Within r2SCAN+rVV10//rev-vdW-DF2, CH2OH on Rh(111) in the presence of preadsorbed acac (1.3 ligands/nm²) (1.57 nm² cell, acac: acetylacetonate) (remark: the same calculation in rev-vdW-DF2 missed its lab check on clean surfaces; the slab's lower magnetic state isn't used; the clean surface's cell may differ in width) is found to have an adsorption energy difference from the bare surface (positive if weaker) of -0.03 eV.
Within rev-vdW-DF2, OOH(ads) on Ru(0001) with an initial EtCp coverage of 1.9 per nm² (periodic surface cell of 1.59 square nanometres) (remark: this method missed its lab check on clean surfaces; an adsorbed state may be short-lived; a bond is so stretched that an adsorbate may be little more than its pieces; includes a transfer of charge that depends on the cell, and is probably overstated; the clean surface's cell may differ in width) is found to have an adsorption energy difference from the bare surface (positive if weaker) of 0.03 eV.
Within optB88-vdW//rev-vdW-DF2, MoH2Cp2 adsorbed on Mo(110) precovered with 6.8 O per nm² (periodic surface cell of 1.75 square nanometres) (remark: the same calculation in rev-vdW-DF2 missed its lab check on clean surfaces; an adsorbate's ring lies on the surface, and has nearly left its metal; an adsorbed state may be short-lived; it may split as it lands) is found to have an adsorption energy difference from the bare surface (positive if weaker) of 0.68 eV.
Within r2SCAN+rVV10//rev-vdW-DF2, Ir(CH2CHCH2)3 adsorbed on Ir(111) precovered with 1.9 CH2CHCH2 per nm² (1.61 nm² cell) (remark: the same calculation in rev-vdW-DF2 missed its lab check on clean surfaces; it binds differently on the clean surface) is found to have an adsorption energy difference from the bare surface (positive if weaker) of 0.30 eV.